First-principles data

Q: What does HSE06, on the structure from r2SCAN, of the electrons alone, at long wavelengths give for CaMnO3 in Pnma?
A: The birefringence is 0.021 and the n is 2.625.

Q: What does HSE06, of the electrons alone, at long wavelengths give for Tb(SeO₃)Cl in Pnma, No. 62?
A: The birefringence is 0.080 and the n is 1.729.